| Crystal | System | Theory | Remark | Result |
|---|---|---|---|---|
| Si(100) slab with Cl surface coverage of 10.2 atoms per square nanometre, built from the bare p(2×2) surface with buckled dimers | reaction HCl(g) → Cl(surface) + 1/2 H2(g), surface area of 1.18 nm² per cell | HSE06//r²SCAN+rVV10 | r2SCAN+rVV10 missed its lab check on metals; a rebuilt layer, which a real surface needn't reach | mean reaction energy (from zero up to this coverage) -1.18 eV |
| hydroxylated monoclinic HfO2(001) with 7.6 μ-OH per nm², after adsorbing 5.7 HF/nm² | reaction HF(g) → HF(surface, split or whole), surface area of 1.05 nm² per cell | RPBE//r²SCAN+rVV10 | not checked against measurements; a rebuilt layer, which a real surface needn't reach | mean reaction energy (from zero up to this coverage) -0.80 eV; mean reaction energy (from 3.8 per nm² up to this coverage) -0.59 eV |
| H adsorbed on clean Cu(111), coverage 18.2 nm⁻² | reaction 1/2 H2(g) → H(surface), surface area of 0.66 nm² per cell | r²SCAN+rVV10 | this method missed its lab check | mean reaction energy (from zero up to this coverage) -0.24 eV; mean reaction energy (from 13.7 per nm² up to this coverage) 0.02 eV |
| F adsorbed on clean Al(110), coverage 1.1 nm⁻² | reaction HF(g) → F(surface) + 1/2 H2(g), surface area of 0.90 nm² per cell | RPBE//r²SCAN+rVV10 | r2SCAN+rVV10 missed its lab check | mean reaction energy (from zero up to this coverage) -1.46 eV |